Simulation summary

hybrid DFT (HSE06) gives Ba2YAgO4 (P4/mmm) a calculated VBM–CBM gap of 3.24 eV.